DFT results

HSE06 predicts that MgCdZn2Se2S2 in C2 (-1.5% biaxial strain in the (001) plane) has a calculated smallest direct gap of 2.749 eV, an energy relative to the unstrained cell of 2.828 meV/atom and a mean in-plane stress, positive in tension of -1.289 GPa.